Simulation summary

Within SCAN, the point defect Si_P (next to 3 Al and 1 Ga) in trigonal Al1 As1 Ga2 P2 (P3m1) (1 in 8) (remark: doubtful: it includes the strain energy of another functional's geometry) is found to have a substitution energy of 2.50 eV. The point defect Ge_Ga in hexagonal Ga1 Ti2 (P6_3/mmc) (1 in 12) was studied in DFT-r2SCAN, where its substitution energy equals -0.53 eV. Within SevenNet-0 (machine-learned potential), the point defect Cs_Ba in tetragonal Ba1 O2 Sr1 (P4/mmm) (1 in 8) is found to have a substitution energy of 3.92 eV. Within DFT-PBEsol, the point defect In_Ge in tetragonal Ge2 N4 Si1 (I-42d) (1 in 8) is found to have a substitution energy of 2.16 eV. Within DFT-PBEsol, the point defect Cd_Ca in C15 CaNi2 (Fd-3m) (1 in 8) is found to have a substitution energy of 0.07 eV. Within PBE+D3(BJ), the point defect P_Te in hexagonal Ta1 Te2 (P6_3/mmc) (1 in 16) (remark: doubtful: the cells may differ in a second way, such as a distortion that only some of them made, so their differences needn't come from the stated change) is found to have a substitution energy of 0.30 eV. Within PBE+D3, the point defect P_O in pyrite-type HAlO2 (1 in 16) (remark: doubtful: it includes the strain energy of another functional's geometry) is found to have a substitution energy of 8.71 eV. The point defect Sb_Se in hexagonal Mn2 Se1 Te1 (P-6m2) (1 in 9) was studied in DFT-PBEsol, where its substitution energy equals 1.10 eV.